Calculated properties

According to ωB97M-V//PBE0-D3(BJ), the gas-phase reaction [MgMe2]2 → 2 MgMe2 (remark: not checked against measurements) has a reaction free energy at 500 K and 1 bar of 30 kJ mol⁻¹ and a reaction free energy at 700 K and 1 bar of 2 kJ mol⁻¹.
At the ωB97M-V//PBE0-D3(BJ) level, the gas-phase reaction GaMe2(iPr) → GaHMe2 + propene (remark: not checked against measurements) shows a reaction free energy at 500 K and 1 bar of 12 kJ mol⁻¹ and a reaction free energy at 700 K and 1 bar of -22 kJ mol⁻¹.
At the ωB97M-V//PBE0-D3(BJ) level, the gas-phase reaction GeH2(NCMe) → GeH2 + MeCN (NCMe: acetonitrile) (remark: not checked against measurements) shows a reaction free energy at 500 K and 1 bar of 0.0 kJ mol⁻¹ and a reaction free energy at 700 K and 1 bar of -26 kJ mol⁻¹.